DFT results

Formula; Case; Functional; Remark; Result
HF2⁻-induced splitting of SiH3-GeH3 (SiGe model cluster) at its Si–Ge bond under aqueous conditions; associative attack at 1 molar etchant, with 3 more water molecules included explicitly; r²SCAN-D4/SMD//B3LYP-D4; "this method missed its lab check; the change with temperature is unreliable; ωB97M-V's barriers for Ge and SiGe are far above those from measured etch rates"; log10 of the Eyring rate per bond in s⁻¹ (80 °C, 1 mol/L of etchant) 0.9
rutile-phase TiO2 containing 2 Al in place of Ti and 1 vacant O site per 8 formula units; lowest arrangement found, (110) film strained 50% of the way to the lattice of SnO2, space group Cm, the ideal rutile cell's axes a ≤ b, single domain at 0 K and fixed strain; LDA; "the same calculation in r2SCAN+rVV10 missed its lab check; functionals disagree on whether it's polar; the field probably drives it into or near another form; the cell is polar, so this may be a frozen ferroelectric's response; undoped rutile TiO2 comes out much too soft"; "permittivity between fields of ±1 MV/cm (normal to the film) 105; polarization induced by 1 MV/cm (normal to the film, in the stiffer sense) 4.47 μC/cm²; energy density stored at 1 MV/cm (normal to the film, in the stiffer sense) 2.04 J/cm³"
m-ZrO2(-111) hydroxylated with 4.5 bridging OH nm⁻²; reaction O-H* + MoO2Br2 → O-MoO2Br* + HBr, 10 Pa gas pressure, 1.33 nm² cell; transition-state theory on rev-vdW-DF2//r²SCAN+rVV10; "this method missed its lab check on sticking probabilities; includes a rearrangement of the surface; the adsorbed molecule has a nearly broken bond; with estimated vibrations"; "log10 of the net rate per site in s⁻¹, ignoring competing reactions (150 °C) 4.2; log10 of the net rate per site in s⁻¹, ignoring competing reactions (250 °C) 4.1; log10 of the net rate per site in s⁻¹, ignoring competing reactions (350 °C) 4.1; log10 of the net rate per site in s⁻¹, ignoring competing reactions (450 °C) 4.1"
gas-phase reaction AuCl(PMe3) → AuCl + PMe3; -; a collision-limit estimate on r²SCAN-D4//PBE0-D3(BJ); not checked against measurements; "log10 of an upper bound on the high-pressure rate constant in s⁻¹ (200 °C) -16.8; log10 of an upper bound on the high-pressure rate constant in s⁻¹ (300 °C) -10.7; log10 of an upper bound on the high-pressure rate constant in s⁻¹ (400 °C) -6.4"
the reaction CH2CHCH2* → CH2CHCH* + H* on Ru(0001); -; harmonic transition-state theory on RPBE//rev-vdW-DF2; -; "log10 of the forward rate constant in s⁻¹ (200 °C) 10.2; log10 of the forward rate constant in s⁻¹ (300 °C) 10.7; log10 of the forward rate constant in s⁻¹ (400 °C) 11.0; log10 of the backward rate constant in s⁻¹ (300 °C, per site at unit coverages) 7.7"
polar orthorhombic (Pca21) ZrO2 with Ge on 6.25% of the cation sites; (001) film at +1% biaxial strain, one quasi-random Zr30Ge2O64 cell, uniform polarization reversal with oxygen crossing the cation planes, through Pbcm; r²SCAN+rVV10; not checked against measurements; "switching barrier 167.1 meV per formula unit; energy of the reversed state relative to the start, with the dopants left in place 0.3 meV per formula unit; spontaneous polarization (half the charge switched along c) 79.0 μC/cm²"
the reaction MoO2I* → MoOI* + O* on Mo(110); -; harmonic transition-state theory on optB88-vdW//rev-vdW-DF2; "the same calculation in rev-vdW-DF2 missed its lab check on barriers; the saddle has no imaginary mode on a rigid slab; an earlier saddle may be higher"; log10 of the backward rate constant in s⁻¹ (300 °C, per site at unit coverages) 6.7
gaseous Cu(OMe)2; name: dimethoxocopper; PBE0-D3(BJ)//ωB97X-D3(BJ); "not checked against measurements; a ground state's spin is unsure"; adiabatic ionization energy 8.62 eV
a-In–Ga–Zn–O with cation ratio In:Ga:Zn = 1:3:2; "O atom (bonded to 3 Ga; 2.85 Å from the defect) at an O vacancy (charge +2; the missing O was bonded to 1 In and 3 Ga; nearest metals Ga at 2.2 Å, In at 2.3 Å, Ga at 2.5 Å, Ga at 2.6 Å and Ga at 3.0 Å)"; r2SCAN; "not checked against measurements; a learned potential made the glass; without the cell's charged background, about 0.2 eV higher per unit of positive charge; with the core hole its sign may differ"; "initial-state O 1s binding-energy shift (relative to its element's mean in the defect-free film) 0.97 eV; initial-state O 1s binding-energy shift (relative to the same atom without the defect) 0.18 eV"
amorphous WO3 slab with a surface OH density of 4.1 per nm², modeling the native oxide on tungsten; reaction MoCl5 → MoCl4* + Cl*, supercell area of 1.46 nm²; optB88-vdW//r²SCAN+rVV10; "not checked against measurements; one patch of a glass that a learned potential made"; reaction energy (from the separated reactants to the adsorbed products) -1.10 eV
wurtzite-type Al0.75Sc0.25N containing Zr at 12.5% of cation sites and charge-balancing cation vacancies at 4.17% of cation sites; σ = 0, monodomain, single SQS configuration, Al28Sc12Zr6N48; HSE06; not checked against measurements; "piezoelectric constant e33 3.00 C/m²; piezoelectric constant e31 -0.61 C/m²; piezoelectric constant e15 -0.16 C/m²; piezoelectric constant e31,f of a clamped film -2.53 C/m²"
amorphous Si3N4 with 4.3 NH2 and 4.3 NH per nm²; reaction N-H* + Ru(tmm)(CO)3 → N-Ru(CO)3(tmm·H)* (Ru(tmm)(CO)3 = tricarbonyl(trimethylenemethane)ruthenium), 1.16 nm² cell, gas at 10 Pa; transition-state theory on HSE06-D3(BJ)//r²SCAN+rVV10; "r2SCAN+rVV10 missed its lab check on sticking probabilities; its edge-sharing tetrahedra may be unusually reactive; one patch of a glass that a learned potential made; the adsorbed and transition states count from slightly different forms of the surface; the reference surface relaxed to a lower form; the saddle may be that of another motion; the slab has a lower form; with estimated vibrations"; "Arrhenius activation energy of the reaction from the adsorbed state (250 °C) 1.08 eV; log10 of the rate constant of the reaction from the adsorbed state in s⁻¹ (250 °C) 2.2; log10 of the forward rate per site in s⁻¹, ignoring the reverse reaction (250 °C) -4.4"